Computed values

When the reaction Si-N + NH3 → Si-NH2 + H-N of one molecule with one Si-N bond in Si3N4 (amorphous) (at one 1.65 Å bond picked for a low transition state and for a low product, with the attacked Si bonded to 4 N, and the leaving N to 3 Si at angles of 118° and 132° to the bond, with the molecule beside it, before it reacts) is calculated with r2SCAN+rVV10 (remark: a learned potential made the glass), the Si–N distance (attacked atom to leaving atom) is 1.69 Å, the interatomic distance from the attacked Si center to the N of the reacting molecule is 1.90 Å, the distance between the attacking molecule's nitrogen and the transferring hydrogen is 1.02 Å and the internuclear distance r from the migrating H to the leaving-group N is 2.65 Å.
We ran r2SCAN+rVV10 on the reaction Si-N + HCl → Si-Cl + H-N of one molecule with one Si-N bond in amorphous SiOCN with 11% H (modelled as Si40O40N18C10H14) (at one 1.72 Å bond picked as typical, with the attacked Si bonded to 2 O and 2 N, and the leaving N to 3 Si at angles of 122° and 127° to the bond, with the molecule beside it, before it reacts) (remark: the glass is a bond-switching model) and found that its Si–N distance (attacked atom to leaving atom) is 1.73 Å, its interatomic distance from the attacked Si center to the Cl of the reacting molecule is 3.14 Å, its distance between the attacking molecule's chlorine and the transferring hydrogen is 1.30 Å and its internuclear distance r from the migrating H to the leaving-group N is 3.71 Å.
We ran r2SCAN+rVV10 on the reaction Si-N + HF → Si-F + H-N of one molecule with one Si-N bond in amorphous Si36N22C28H54 (SiCN:H, [H] = 39 at.%) (at one 1.72 Å bond picked as typical, with the attacked Si bonded to 3 N and 1 C, and the leaving N to 1 H and 2 Si at angles of 118° and 128° to the bond, at the transition state) (remark: the glass is a bond-switching model; other bonds change too; the highest of 3 saddles; a higher saddle may lie on the way) and found that its Si–N distance (attacked atom to leaving atom) is 1.90 Å, its interatomic distance from the attacked Si center to the F of the reacting molecule is 2.13 Å, its distance between the attacking molecule's fluorine and the transferring hydrogen is 2.29 Å and its internuclear distance r from the migrating H to the leaving-group N is 1.06 Å.
We ran r2SCAN+rVV10 on the reaction Si-N + H2O → Si-OH + H-N of one molecule with one Si-N bond in hydrogenated amorphous silicon carbonitride (SiCN:H) with 21% H (modelled as Si46N32C26H28) (at one 1.79 Å bond picked for a low transition state and for a low product, with the attacked Si bonded to 1 H and 3 N, and the leaving N to 3 Si at angles of 89° and 120° to the bond, in the product) (remark: the glass is a bond-switching model) and found that its Si–N distance (attacked atom to leaving atom) is 3.55 Å, its interatomic distance from the attacked Si center to the O of the reacting molecule is 1.66 Å, its distance between the attacking molecule's oxygen and the transferring hydrogen is 4.00 Å and its internuclear distance r from the migrating H to the leaving-group N is 1.03 Å.
When the reaction Si-N + HBr → Si-Br + H-N of one molecule with one Si-N bond in Si2N2O (amorphous) (at one 1.73 Å bond picked for a low transition state, with the attacked Si bonded to 1 O and 3 N, and the leaving N to 3 Si at angles of 93° and 156° to the bond, in the product) is calculated with r2SCAN+rVV10 (remark: a learned potential made the glass; the attacked bond doesn't fully break), the Si–N distance (attacked atom to leaving atom) is 1.94 Å, the interatomic distance from the attacked Si center to the Br of the reacting molecule is 2.32 Å, the distance between the attacking molecule's bromine and the transferring hydrogen is 3.83 Å and the internuclear distance r from the migrating H to the leaving-group N is 1.03 Å.
We ran r2SCAN+rVV10 on the reaction Si-N + HF → Si-F + H-N of one molecule with one Si-N bond in amorphous SiBCN with 8% H (modelled as Si28B24N54C8H10) (at one 1.67 Å bond picked as typical, with the attacked Si bonded to 3 N and 1 C, and the leaving N to 3 Si at angles of 124° and 140° to the bond, in the product) (remark: the glass is a bond-switching model; other bonds change too; the molecule falls apart with no barrier; the attacked bond doesn't fully break) and found that its Si–N distance (attacked atom to leaving atom) is 1.82 Å, its interatomic distance from the attacked Si center to the F of the reacting molecule is 1.74 Å, its distance between the attacking molecule's fluorine and the transferring hydrogen is 2.15 Å and its internuclear distance r from the migrating H to the leaving-group N is 1.05 Å.
When the reaction Si-N + NH3 → Si-NH2 + H-N of one molecule with one Si-N bond in amorphous SiN:H network in which H makes up 20% of the atoms (Si44N62H26 cell) (in the pre-reactive complex formed at one typical 1.71 Å bond, where the Si to be attacked has 4 N neighbours in the host and the leaving N binds 3 Si at 111° and 131° to that bond) is calculated with r2SCAN+rVV10 (remark: the glass is a bond-switching model), the Si–N distance (attacked atom to leaving atom) is 1.70 Å, the interatomic distance from the attacked Si center to the N of the reacting molecule is 4.90 Å, the distance between the attacking molecule's nitrogen and the transferring hydrogen is 1.01 Å and the internuclear distance r from the migrating H to the leaving-group N is 6.07 Å.
When the reaction Si-N + H2O → Si-OH + H-N of one molecule with one Si-N bond in Hf2Si2O5N2 (amorphous) (at one 1.78 Å bond picked for a low transition state and for a low product, with the attacked Si bonded to 3 O and 1 N, and the leaving N to 3 Si at angles of 116° and 120° to the bond, in the product) is calculated with r2SCAN+rVV10 (remark: a learned potential made the glass), the Si–N distance (attacked atom to leaving atom) is 3.36 Å, the interatomic distance from the attacked Si center to the O of the reacting molecule is 1.61 Å, the distance between the attacking molecule's oxygen and the transferring hydrogen is 2.09 Å and the internuclear distance r from the migrating H to the leaving-group N is 1.02 Å.
When the reaction Si-N + NH3 → Si-NH2 + H-N of one molecule with one Si-N bond in Si4O5N2 (amorphous) (at one 1.71 Å bond picked as typical, with the attacked Si bonded to 1 O and 3 N, and the leaving N to 3 Si at angles of 113° and 119° to the bond, in the product) is calculated with r2SCAN+rVV10 (remark: a learned potential made the glass; the attacked bond doesn't fully break), the Si–N distance (attacked atom to leaving atom) is 1.94 Å, the interatomic distance from the attacked Si center to the N of the reacting molecule is 1.75 Å, the distance between the attacking molecule's nitrogen and the transferring hydrogen is 2.15 Å and the internuclear distance r from the migrating H to the leaving-group N is 1.03 Å.
When the reaction Si-N + NH3 → Si-NH2 + H-N of one molecule with one Si-N bond in SiN:H (Si-rich, amorphous, H content 13 at.%, model Si52N56H16) (at one 1.78 Å bond picked for a low transition state, with the attacked Si bonded to 3 N and 1 Si, and the leaving N to 3 Si at angles of 103° and 113° to the bond, in the product) is calculated with r2SCAN+rVV10 (remark: the glass is a bond-switching model), the Si–N distance (attacked atom to leaving atom) is 2.32 Å, the interatomic distance from the attacked Si center to the N of the reacting molecule is 1.75 Å, the distance between the attacking molecule's nitrogen and the transferring hydrogen is 2.14 Å and the internuclear distance r from the migrating H to the leaving-group N is 1.03 Å.